Simulation summary

Crystal  Space group  Case  Method  Remark  Result
Sc3Te4  Pbam  I-on-Te substitution (ITe) (4-fold site), 1 in every 16 substituted  BLYP  -  density of states within about 0.4 eV of the Fermi level 0.530 states/eV per atom
SnGe5Si2  P3m1  As-on-Si substitution (AsSi) (site 4 of 4), 1 in every 12 substituted  DFT (r2SCAN)  -  lattice constant a 4.040 Å; lattice constant c 26.71 Å; mean distance from the doped site to its 4 nearest neighbours 2.546 Å; change in volume per atom 0.555 %
BaAgIn6  P4/mmm  Pd-on-Ag substitution (PdAg), 1 in every 4 substituted  hybrid DFT (HSE06)  doubtful  substitution energy -1.3 eV
LaCuOTe  P4/nmm  neutral missing La atom (VLa), 32 atoms per supercell  DFT (r2SCAN)  -  mean outward shift of the defect site's first shell of neighbours 0.266 Å; largest shift of a host atom 0.266 Å
In3Ga2P2As3  Cm  (010) surface, 4.1 Å film  DFT (PBEsol)  -  electron affinity 3.7 eV
Ca2Ir2GaAl  C2/c  (001) surface, 6.2 Å film  hybrid DFT (HSE06)  -  density of states within about 0.2 eV of the Fermi level 0.433 states/eV per atom
Ga2AlPAs2  P3m1  -  DFT (PBEsol)  -  calculated widest gap near the Fermi level 1.037 eV; calculated gap between filled and empty levels 1.037 eV
AgGa3Al  P63mc  -  mBEEF  doubtful  density of states within about 0.4 eV of the Fermi level 0.322 states/eV per atom
Ta2Si  I4/mcm  In-on-Si substitution (InSi), 1 in every 8 substituted  PET-OMat-S (machine-learned potential)  -  substitution energy 3.4 eV
InAlGa4PAs5  Cm  -  TPSS  doubtful: it includes the strain energy of another functional's geometry  formation energy -0.3 eV/atom
PdCuAl2  P4/mmm  neutral Cu-on-Al antisite defect (CuAl), 32-atom cell, μi = μi(pure element)  MACE-MPA-0 (machine-learned potential)  -  formation energy 0.3 eV
C49 TiSi2(110) slab  Cmcm  thickness t = 6.8 Å  DFT (r2SCAN)  -  mean distance to the nearest neighbour 2.454 Å; distance between the film's outermost nuclei 5.705 Å; shortest distance between two atoms 2.374 Å
Bi2Te3  -  neutral missing Te atom (VTe) (site 3 of 3) in a sheet, 30-atom cell, Bi-rich growth conditions  r2SCAN+D3(BJ)  doubtful: it includes the strain energy of another functional's geometry  formation energy 1.3 eV
Pt2CuAl  I4/mmm  neutral missing Pt atom (VPt), 32-atom cell, μi = μi(pure element)  AM05  doubtful: it includes the strain energy of another functional's geometry  formation energy 2.2 eV
AgIn3Sb2Te2  P-4m2  Hg-on-In substitution (HgIn) (next to 2 Sb and 2 Te), 1 in every 12 substituted  SCAN+rVV10  -  calculated gap between filled and empty levels 0.000 eV
Sc2RuBi(110) slab  P4/mmm  thickness t = 6.9 Å  hybrid DFT (HSE06)  -  calculated band gap 0.0 eV